Computed values

compound, system, method, remark, "E(-2/-3) − E_V, with E_V of In₀.₅Ga₀.₅As [eV]"
V_Ga near the Al₂O₃/In₀.₅Ga₀.₅As(001) interface with As termination, "depth 8.3 Å into In₀.₅Ga₀.₅As from interface 1 (top As-terminated In₀.₅Ga₀.₅As(001)/Al₂O₃ interface), bonded to 4 As", TASK, one site in one model; a metastable level in HSE06; not converged with the cell's size; the same calculation in HSE06 missed its lab check, 0.46